Computed values

Task: estimate the ωB97X-D3(BJ) result for gaseous IrH(PF3)2⁻ (doublet, anion of: hydridobis(trifluorophosphine)iridium).
Answer: ZPE 0.733 eV

Task: estimate the ωB97X-D3(BJ) result for gaseous SiMeF2⁻ (singlet, anion of: difluoro(methyl)silicon).
Answer: ZPE 1.097 eV, lowest harmonic wavenumber ν̃_min 129 cm^-1 and maximum harmonic wavenumber ν̃_max 3090 cm^-1

Task: estimate the ωB97X-D3(BJ) result for gaseous AlH2Br⁻ (doublet, anion of: bromodihydridoaluminium).
Answer: ZPE 0.348 eV

Task: estimate the ωB97X-D3(BJ) result for gaseous BMe(NH2)⁺ (singlet, cation of: amido(methyl)boron).
Answer: ZPE 1.768 eV, lowest harmonic wavenumber ν̃_min 50 cm^-1 and maximum harmonic wavenumber ν̃_max 3603 cm^-1

Q: What does ωB97X-D3(BJ) give for gaseous YCl2(OMe)⁻ (doublet, anion of: dichloro(methoxo)yttrium)?
A: The ZPE is 1.160 eV, the lowest harmonic wavenumber ν̃_min is 51 cm^-1 and the maximum harmonic wavenumber ν̃_max is 3020 cm^-1.

Task: estimate the ωB97X-D3(BJ) result for gaseous SiMe3(OtBu)⁺ (doublet, cation of: (tert-butoxy)trimethylsilane).
Answer: ZPE 6.438 eV

Task: estimate the ωB97X-D3(BJ) result for gaseous Mg(NEtMe)(OH)⁺ (doublet, cation of: (ethylmethylamido)(hydroxo)magnesium).
Answer: ZPE 3.307 eV

Task: estimate the ωB97X-D3(BJ) result for gaseous Te(CF3)Cl (name: chloro(trifluoromethyl)tellurium).
Answer: ZPE 0.411 eV, lowest harmonic wavenumber ν̃_min 42 cm^-1 and maximum harmonic wavenumber ν̃_max 1191 cm^-1

Q: What does ωB97X-D3(BJ) give for gaseous Rh(Me-amd)(cod) (name: (1,5-cyclooctadiene)(N,N'-dimethylacetamidinato)rhodium)?
A: The ZPE is 8.631 eV.

Task: estimate the ωB97X-D3(BJ) result for gaseous ZnI (name: zinc monoiodide).
Answer: ZPE 0.015 eV and harmonic wavenumber (ωe) 235 cm^-1

Task: estimate the ωB97X-D3(BJ) result for gaseous GeH(CF3)⁺ (doublet, cation of: hydrido(trifluoromethyl)germanium).
Answer: ZPE 0.539 eV, lowest harmonic wavenumber ν̃_min 116 cm^-1 and maximum harmonic wavenumber ν̃_max 2090 cm^-1

Q: What does ωB97X-D3(BJ) give for gaseous Si(OH)2(OEt)⁻ (singlet, anion of: ethoxodihydroxosilicon)?
A: The ZPE is 2.660 eV.